Simulation summary

PBEsol run on Mn2FePt3Ni6 (P4/mmm), Cu_Ni (next to 4 Mn, 4 Ni and 4 Pt), 1/24 substitution finished: lattice parameter a = 3.700 Å, length of lattice vector c = 10.65 Å, mean dopant–neighbour distance over the 12 closest atoms = 2.600 Å, relative change in mean atomic volume = 0.187 %
MACE-MPA-0 (machine-learned potential) run on IrCo2Pt (P4/nmm) finished: elastic stiffness coefficient c44 = 147.9 GPa, Poisson's ratio (Voigt–Reuss–Hill average) = 0.297, polycrystalline longitudinal elastic wave velocity vl = 5.138 km s⁻¹, polycrystalline transverse sound velocity = 2.760 km s⁻¹, Debye temperature ΘD from the average sound velocity = 387.9 K